DFT (r2SCAN) predicts that an In atom (with a share of the trapped electrons; neighbours O at 2.10, 2.11, 2.23 and 2.36 Å; nearest metal In at 2.70 Å; 1.76 Å from the defect) at an O vacancy (charge 0; the missing O was bonded to 2 In and 1 Zn; nearest metals In at 1.8 Å, In at 1.8 Å, Zn at 2.9 Å, Zn at 3.4 Å and Ga at 3.6 Å) in amorphous InGaZnO4 (remark: a learned potential made the glass) has a gain ΔN_s in sphere-integrated s-state occupation, referenced to the same atom in the defect-free system of 0.12.